Calculated properties

With r2SCAN+SOC, we obtain for B2C2Ca in I4/mcm, #140 (remark: The undoped crystal's own electrons and holes change the coefficient by 10 μV/K or more up to 10¹⁸ per cm³ at 600 K and up to 10¹⁹ at 900 K, and the second set's often at heavier doping and lower temperature too. Those values hang on the gap, and on giving electrons and holes the same relaxation time. r2SCAN usually makes a gap too narrow. HSE06 gives these bands a gap of 0.98 eV) a undoped Seebeck coefficient (600 K) of 38 μV/K and a undoped Seebeck coefficient (900 K) of 6 μV/K. Calculations on GeRhTa in Pnma, #62 with r2SCAN+SOC (remark: The undoped crystal's own electrons and holes change the coefficient by 10 μV/K or more up to 10²¹ per cm³ at 300 K, up to 10²¹ at 600 K and up to 10²¹ at 900 K, and the second set's often at heavier doping and lower temperature too. Those values hang on the overlap, and on giving electrons and holes the same relaxation time. HSE06 gives these bands no gap) yield a undoped Seebeck coefficient (c, 300 K) of 15 μV/K, a undoped Seebeck coefficient (c, 600 K) of 5 μV/K and a undoped Seebeck coefficient (c, 900 K) of -5 μV/K. Calculations on Ga2MoO6 in P42/mnm, #136 with r2SCAN+SOC (remark: The undoped crystal's own electrons and holes change the coefficient by 10 μV/K or more up to 10¹⁸ per cm³ at 900 K, and the second set's often at heavier doping and lower temperature too. Those values hang on the gap, and on giving electrons and holes the same relaxation time. r2SCAN usually makes a gap too narrow. HSE06 gives these bands a gap of 2.00 eV) yield a undoped Seebeck coefficient (600 K) of -387 μV/K and a undoped Seebeck coefficient (900 K) of -276 μV/K. With r2SCAN+SOC, we obtain for In3Rh in P42/mnm, #136 (remark: The undoped crystal's own electrons and holes change the coefficient by 10 μV/K or more up to 10²¹ per cm³ at 300 K, up to 10²¹ at 600 K and up to 10²¹ at 900 K, and the second set's often at heavier doping and lower temperature too. Those values, of which some even have their sign reversed, hang on the overlap, and on giving electrons and holes the same relaxation time. HSE06 gives these bands no gap) a undoped Seebeck coefficient (300 K) of -2 μV/K, a undoped Seebeck coefficient (600 K) of -6 μV/K and a undoped Seebeck coefficient (900 K) of -16 μV/K.